Computed values

According to DFT-PBEsol, GaIn2AlAs2P2 (Cmm2) has an alloy formation enthalpy from the P-42m parent compounds AlIn2GaAs4 and AlIn2GaP4 of 6.514 meV per atom.
According to DFT-PBEsol, GaIn2AlAs3P (Cm) has an alloy formation enthalpy from the P-42m parent compounds AlIn2GaAs4 and AlIn2GaP4 of 4.669 meV per atom.